DFT results

* vacant O site near the boundary between non-crystalline Y2O3 and non-crystalline SiO2, 0.7 Å into the amorphous Y2O3 from interface 1, total charge +1, reaction: H in the O vacancy → the vacancy + H on a nearby anion: HISS + transition-state theory with a kT/h prefactor (remark: one path at one site in one model; not checked against measurements) lg(k_f/s⁻¹), ZPE-corrected, at 125 °C -23.7, lg(k_f/s⁻¹), ZPE-corrected, at 400 °C -8.5
* beta-SiC, substitutional Cd on the C site, net charge: +1, unpaired electrons: 3, free-carrier scattering omitted: PBEsol (partly with r2SCAN force constants) + T-matrix and Boltzmann transport (remark: the same calculation in r2SCAN missed its lab check on dopants that give free carriers; the defect's scattering is probably a little low; leaves out scattering by the defect's spin or reorientation; may not be converged in the phonon mesh; from a small supercell, whose images affect the defect strongly) defect density threshold for 10% suppression of κ_ph at room temperature 3.2e+18 cm^-3, defect density threshold for 50% suppression of κ_ph at room temperature 4.5e+19 cm^-3